formula, case, method, remark, "log10 k_−1 (k_−1 in s⁻¹, reverse step, ZPE-corrected) at 125 °C", "log10 k_−1 (k_−1 in s⁻¹, reverse step, ZPE-corrected) at 400 °C"
oxygen vacancy near the a-Al2O3/a-InGaZn4O7 interface, "6.4 Å into the amorphous InGaZn4O7 from interface 1, total charge +1, reaction: H in the O vacancy → the vacancy + H on a nearby anion", HISS + transition-state theory with a kT/h prefactor, one path at one site in one model; the products have a lower arrangement; not checked against measurements, -0.6, 5.2
non-defect O atom near the interface of a-In3GaZn2O8 with an a-Al2O3 overlayer, "3.2 Å into the amorphous Al2O3 from interface 2, total charge +1, reaction: O-H → H on another O, sought towards the channel's middle", HSE06 + transition-state theory with a kT/h prefactor, one path at one site in one model; the bonds that change differ from those named; the products have a lower arrangement; not checked against measurements, 1.0, 6.1
"Si dangling bond back-bonded to one Ge, one O and one Si near the interface of HfO2/SiO2 on Si0.75Ge0.25(001) pseudomorphically strained to Si", "0.6 Å into the Si0.75Ge0.25 from interface 1, the upper (001) face of Si0.75Ge0.25 against SiO2, total charge 0, reaction: Si• + HF → Si-F + H", RPBE + transition-state theory with a kT/h prefactor, "one path at one site in one model; the released atom ends up bonded, not free; not checked against measurements", -6.4, 1.7
oxygen vacancy near the a-HfO2/a-In2O3 interface, "6.5 Å into the amorphous In2O3 from interface 1, total charge 0, reaction: the O vacancy + H2 → 2 H on its cations", RPBE + transition-state theory with a kT/h prefactor, "one path at one site in one model; more than one step, with one saddle converged; not checked against measurements", 6.8, 9.5
a regular Si-Si bond near the interface of SiO2 on Si(001) (model 3), "1.6 Å into the Si from interface 1, total charge +1, reaction: Si-H-Si → Si-Si + H on a nearby anion", HISS + transition-state theory with a kT/h prefactor, one path at one site in one model; the products have a lower arrangement; not checked against measurements, 1.0, 6.1
oxygen vacancy near the a-SiO2/a-InGaZnO4 interface (model 2), "0.5 Å into the amorphous SiO2 from interface 2, total charge +1, reaction: H in the O vacancy → the vacancy + H on a nearby anion", HSE06 + transition-state theory with a kT/h prefactor, one path at one site in one model; the products have a lower arrangement; the end differs between HSE06 and r2SCAN; not checked against measurements, 3.3, 7.5
"C DB (C3≡C•, central C on a top-layer Si site) near the SiO2/4H-SiC interface (polar faces, model 4)", "0.9 Å into the 4H-SiC from interface 1, the Si face, (0001), of 4H-SiC against SiO2, total charge 0, reaction: C-H → bare C + H in a nearby bond", RPBE + transition-state theory with a kT/h prefactor, one path at one site in one model; the products have a lower arrangement; the same calculation in HSE06 missed its lab check, 0.9, 6.0
non-defect O atom near the interface of a-InGaZnO4 with an a-HfO2 overlayer, "0.8 Å into the amorphous HfO2 from interface 1, total charge +1, reaction: O-H → H on another O, sought towards the channel's middle", HISS + transition-state theory with a kT/h prefactor, one path at one site in one model; may include a change elsewhere in the stack; the products have a lower arrangement; not checked against measurements, 7.9, 10.2
oxygen vacancy near the a-HfO2/a-Al2O3 interface, "1.9 Å into the amorphous HfO2 from interface 1, total charge 0, reaction: the O vacancy + H2 → 2 H on its cations", RPBE + transition-state theory with a kT/h prefactor, one path at one site in one model; not checked against measurements, -2.2, 4.2
C dangling bond back-bonded to three Si atoms near the Al2O3/4H-SiC(0001) interface, "0.9 Å into the 4H-SiC from interface 2, the C face, (000-1), of 4H-SiC against Al2O3, total charge +1, reaction: among the atoms of C-H + H in a bond of the channel, a step that breaks C-Si, C-H and Al-H and forms C-H and C-Al", r2SCAN + transition-state theory with a kT/h prefactor, one path at one site in one model; a more direct path may be much lower; the products have a lower arrangement; the same calculation in HSE06 missed its lab check, 7.9, 10.2
Si DB with N_2O backbonding near the Si4O5N2/Si(001) interface, "1.9 Å into the amorphous Si4O5N2 from interface 1, total charge 0, reaction: Si-H + NH3 → Si-NH2 + H2", r2SCAN+rVV10 + transition-state theory with a kT/h prefactor, "one path at one site in one model; a route with other bond changes is lower; an end point may not be fully relaxed; more than one step, with one saddle converged; not checked against measurements", -20.2, -6.4
an O vacancy near the interface of amorphous HfO2 on amorphous InGaZn4O7, "0.8 Å into the amorphous HfO2 from interface 2, total charge 0, reaction: the O vacancy + H2 → 2 H on its cations", RPBE + transition-state theory with a kT/h prefactor, one path at one site in one model; not checked against measurements, 8.9, 10.8
Si DB (SiO2≡Si•) near the SiO2/strained Si0.75Ge0.25(110) interface (Si0.75Ge0.25 lattice-matched to Si), "1.4 Å into the amorphous SiO2 from interface 1, total charge 0, reaction: Si• + H2O → Si-OH + H", r2SCAN+rVV10 + transition-state theory with a kT/h prefactor, "one path at one site in one model; the released atom ends up bonded, not free; an end point may not be fully relaxed; more than one step, with one saddle converged; not checked against measurements", 0.2, 5.6
N vacancy near the interface of Si3N4 deposited on the polar faces of Al0.25Ga0.75N, "1.2 Å into the amorphous Si3N4 from interface 1, the metal face, (0001), of Al0.25Ga0.75N against Si3N4, total charge +2, reaction: H in the N vacancy → the vacancy + H on a nearby anion", HSE06 + transition-state theory with a kT/h prefactor, "one path at one site in one model; a higher saddle may be missing; more than one step, with one saddle converged; the products have a lower arrangement; not checked against measurements", -17.6, -4.9
a regular Al-O bond near the interface of Al2O3 on As-terminated In0.5Ga0.5As(001), "1.0 Å into the amorphous Al2O3 from interface 1, the upper As-terminated (001) face of In0.5Ga0.5As against Al2O3, total charge 0, reaction: Al-O + H2O → Al-OH + H-O", RPBE + transition-state theory with a kT/h prefactor, one path at one site in one model; the bonds that change differ from those named; not checked against measurements, -16.7, -4.4
a Si dangling bond (backed by three Si) near the interface of Si2N2O on Si(001), "1.0 Å into the Si from interface 2, total charge +1, reaction: Si-H → bare Si + H in a nearby bond", r2SCAN + transition-state theory with a kT/h prefactor, one path at one site in one model; the products have a lower arrangement; the same calculation in HSE06 missed its lab check, 8.7, 10.6
oxygen vacancy near the a-Al2O3/a-InGaZnO4 interface, "0.2 Å into the amorphous InGaZnO4 from interface 1, total charge +1, reaction: H in the O vacancy → the vacancy + H on a nearby anion", HISS + transition-state theory with a kT/h prefactor, one path at one site in one model; the products have a lower arrangement; not checked against measurements, -1.8, 4.5
O vacancy near the interface of HfO2 on SiO2 on Si(001), "0.8 Å into the amorphous SiO2 from interface 3, the second interface of SiO2 with HfO2, total charge +1, reaction: H in the O vacancy → the vacancy + H on a nearby anion", HSE06 + transition-state theory with a kT/h prefactor, one path at one site in one model; the products have a lower arrangement; not checked against measurements, 10.4, 11.7
"near-interface Si dangling bond with Si-Ge, Si-O and Si-Si back bonds in the stack of SiO2 on Si0.5Ge0.5(001) biaxially strained to match Si", "0.7 Å into the Si0.5Ge0.5 from interface 2, total charge +1, reaction: Si-H → bare Si + H in a nearby bond", HSE06 + transition-state theory with a kT/h prefactor, one path at one site in one model; the products have a lower arrangement; this method missed its lab check, 10.7, 11.8
"threefold-coordinated Ga with a dangling bond, bonded to two Sb and one O, near the interface of Al2O3 on the Ga-terminated GaSb(001) surface", "0.2 Å into the GaSb from interface 1, the upper cation-terminated (001) face of GaSb against Al2O3, total charge 0, reaction: Ga• + H2 → Ga-H + H", HSE06 + transition-state theory with a kT/h prefactor, "one path at one site in one model; the released atom ends up bonded, not free; the products have a lower arrangement; not checked against measurements", 2.2, 6.8
V_N near the Al2O3/GaN(0001) interface, "4.1 Å into the GaN from interface 1, the Ga face, (0001), of GaN against Al2O3, total charge +1, reaction: the N vacancy + H2 → 2 H on its cations", r2SCAN + transition-state theory with a kT/h prefactor, one path at one site in one model; the H2 is bound to the site; not checked against measurements, -11.3, -1.2
"threefold-coordinated Si atom bonded to two Si and one O, close to the HfO2/Si(001) interface", "0.6 Å into the Si from interface 2, the lower (001) face of Si against HfO2, total charge +1, reaction: Si-H → bare Si + H in a nearby bond", HSE06 + transition-state theory with a kT/h prefactor, one path at one site in one model; this method missed its lab check, 6.3, 9.2
oxygen vacancy near the a-HfO2/a-InGa3Zn2O8 interface, "2.6 Å into the amorphous InGa3Zn2O8 from interface 2, total charge +2, reaction: H in the O vacancy + H on a nearby anion → the vacancy + H2", HSE06 + transition-state theory with a kT/h prefactor, one path at one site in one model; not checked against measurements, 10.6, 11.8
near-interface N-Si2 dangling bond in the Si3N4/Si(001) system, "4.3 Å into the amorphous Si3N4 from interface 2, total charge 0, reaction: N• + H2 → N-H + H", r2SCAN+rVV10 + transition-state theory with a kT/h prefactor, one path at one site in one model; not checked against measurements, 7.4, 9.9
oxygen vacancy near the a-Al2O3/a-InGa3Zn2O8 interface, "2.0 Å into the amorphous Al2O3 from interface 1, total charge +1, reaction: H in the O vacancy → the vacancy + H on a nearby anion", HISS + transition-state theory with a kT/h prefactor, one path at one site in one model; the products have a lower arrangement; not checked against measurements, 1.8, 6.5
"threefold-coordinated Si atom with one dangling bond and three Si neighbours, near the interface between Al2O3 and Si(001)", "0.9 Å into the Si from interface 1, the upper (001) face of Si against Al2O3, total charge 0, reaction: Si• + H2O → Si-OH + H", LC-ωPBE + transition-state theory with a kT/h prefactor, "one path at one site in one model; the bonds that change differ from those named; the released atom ends up bonded, not free; not checked against measurements", -14.7, -3.2
"unsaturated bond on a Si atom bonded to three N atoms, close to the interface of Si3N4 on the polar faces of GaN", "5.1 Å into the amorphous Si3N4 from interface 2, the N face, (000-1), of GaN against Si3N4, total charge 0, reaction: Si• + HF → Si-F + H", r2SCAN + transition-state theory with a kT/h prefactor, "one path at one site in one model; a higher saddle may be missing; more than one step, with one saddle converged; not checked against measurements", 6.4, 9.3
N dangling bond (backed by three Ga) near the interface of SiO2 on GaN(1-100), "0.8 Å into the GaN from interface 1, total charge 0, reaction: N• + H2 → N-H + H", r2SCAN + transition-state theory with a kT/h prefactor, one path at one site in one model; the products have a lower arrangement; not checked against measurements, 8.2, 10.3
a Ga dangling bond (backed by two As and one O) near the interface of Al2O3 on Ga-terminated GaAs(001), "0.5 Å into the GaAs from interface 2, the lower cation-terminated (001) face of GaAs against Al2O3, total charge 0, reaction: Ga• + NH3 → Ga-NH2 + H", r2SCAN+rVV10 + transition-state theory with a kT/h prefactor, "one path at one site in one model; the released atom ends up bonded, not free; not checked against measurements", 8.5, 10.5
V_O near the interface of orthorhombic Hf0.5Zr0.5O2 with its (100) face on amorphous SiO2, "5.0 Å into the amorphous SiO2 from interface 1, total charge +1, reaction: Si-H-Si → Si-Si + H on a nearby anion", HISS + transition-state theory with a kT/h prefactor, one path at one site in one model; the end differs between HSE06 and r2SCAN; not checked against measurements, 6.9, 9.6
an O vacancy near the interface of Al2O3 on Al0.25Ga0.75N(0001), "1.1 Å into the amorphous Al2O3 from interface 2, the N face, (000-1), of Al0.25Ga0.75N against Al2O3, total charge +1, reaction: H in the O vacancy → the vacancy + H on a nearby anion", HSE06 + transition-state theory with a kT/h prefactor, one path at one site in one model; the products have a lower arrangement; not checked against measurements, 4.0, 7.9